TPSS predicts that ZnMgSrSb2 (No. 36) (remark: doubtful: it includes the strain energy of another functional's geometry) has a formation energy from the elements of -0.6 eV atom⁻¹.

LDA gives Ti10PdPt (C2/m) (remark: doubtful: it includes the strain energy of another functional's geometry) a formation energy from the elements of -0.3 eV atom⁻¹.

HSE06 gives SnAu4Sb (No. 99) a formation energy from the elements of 0.0 eV atom⁻¹.

MACE-MPA-0 (machine-learned potential) gives TiPt4Cu (F-43m) a formation energy from the elements of -0.2 eV atom⁻¹.

vdW-DF2 gives Pd7Ti (No. 187) (remark: doubtful: it includes the strain energy of another functional's geometry) a formation energy from the elements of -0.2 eV atom⁻¹.

r2SCAN gives Mn3Mg2S2Te3 (No. 160) a formation energy from the elements of -0.9 eV atom⁻¹.

HSE06 predicts that TiIr2 (Fd-3m) has a formation energy from the elements of -0.4 eV atom⁻¹.

r2SCAN gives LaAsO3 (No. 160) a formation energy from the elements of -2.5 eV atom⁻¹.

PBEsol predicts that Hf2MgN (No. 166) (started as R-3m) has a formation energy from the elements of -1.0 eV atom⁻¹.

RPA@r²SCAN predicts that Cu6PdGe (No. 187) has a formation energy from the elements of -0.1 eV atom⁻¹.

r2SCAN gives Bi4Pt4TiZrMg2 (No. 82) a formation energy from the elements of -0.7 eV atom⁻¹.

OFR2 gives RhIrMoAl (No. 47) a formation energy from the elements of -0.3 eV atom⁻¹.

RPA@r²SCAN predicts that Pt4Nb3 (No. 139) has a formation energy from the elements of -0.6 eV atom⁻¹.

PBEsol gives Sn2AuCuCa (No. 13) a formation energy from the elements of -0.4 eV atom⁻¹.

MACE-MPA-0 (machine-learned potential) gives BiSc (No. 221) a formation energy from the elements of -0.4 eV atom⁻¹.

PBEsol predicts that VKCs2Br6 (No. 225) has a formation energy from the elements of -1.6 eV atom⁻¹.

vdW-DF-cx gives Zr8W (I4/mmm) (remark: doubtful: it includes the strain energy of another functional's geometry) a formation energy from the elements of 0.1 eV atom⁻¹.

PET-MAD-S 1.6 (machine-learned potential) predicts that Ga3InBAs5 (No. 160) has a formation energy from the elements of -0.2 eV atom⁻¹.

HSE06 predicts that Mn6WMo2Si3 (No. 12) has a formation energy from the elements of 0.5 eV atom⁻¹.

mBEEF gives Mg2LaWO6 (R3) (remark: doubtful: it includes the strain energy of another functional's geometry) a formation energy from the elements of -2.8 eV atom⁻¹.

rSCAN predicts that NiV (No. 123) (remark: doubtful: it includes the strain energy of another functional's geometry) has a formation energy from the elements of -0.2 eV atom⁻¹.

LDA gives TiVSn2S8 (P-3m1) (remark: doubtful: it includes the strain energy of another functional's geometry) a formation energy from the elements of -0.8 eV atom⁻¹.

vdW-DF-cx gives CaCu3Si2 (P63/mmc) (remark: doubtful: it includes the strain energy of another functional's geometry) a formation energy from the elements of -0.3 eV atom⁻¹.

r²SCAN+D3(BJ) gives Ti2Hf3Se9Te (No. 156) a formation energy from the elements of -1.4 eV atom⁻¹.